Q: What does r2SCAN give for a neutral silicon vacancy defect (v(Si)) (site 8 of 9) in SnSi₉ (Cm, no. 8) (30-atom cell)?
A: The average nearest-neighbor outward relaxation at the defect site is -0.068 Å and the maximum atomic displacement in the host lattice is 0.141 Å.

Q: What does LDA give for neutral indium on the gallium site (In(Ga)) in InGaMgO₄ (R3m, no. 160) (28-atom cell, from the pure elements) (remark: doubtful: it includes the strain energy of another functional's geometry)?
A: The ΔEf is 1.43 eV.

Q: What does SevenNet-l3i5 (machine-learned potential) give for Ge3STe2 (Cm)?
A: The formation energy per atom is -0.13 eV per atom.

Q: What does PBEsol give for the (100) surface of TaW (Cmmm) (4.9 Å film)?
A: The E_vac − EF is 3.10 eV.

Q: What does PBE give for a two-dimensional (2D) nanosheet of HfPtS₂Te₂ (remark: doubtful: the gap is so narrow that the bands may be crossed or inverted)?
A: The theoretical bandgap is 0.03 eV.

Task: estimate the PBE0 result for a gallium-for-titanium substitution (Ga(Ti)) in titanium(IV) oxide-II (Pbcn, no. 60) (25% Ga).
Answer: theoretical HOMO-LUMO gap 2.158 eV, net spin magnetic moment per cell 1 Bohr magnetons and largest local magnetic moment (spin contribution) 0.425 Bohr magnetons

Q: What does LDA give for an indium-for-germanium substitution (In(Ge)) (4-fold site) in gamma-trigermanium tetranitride (16.7% In)?
A: The net spin magnetic moment per cell is 0.994 Bohr magnetons and the largest local magnetic moment (spin contribution) is 0.179 Bohr magnetons.

Q: What does LDA give for germanium oxide (P6₃/mmc, no. 194)?
A: The theoretical bandgap is 2.62 eV.
In experiments on GeO2 (rutile, P42/mnm), the band gap is 4.68 eV.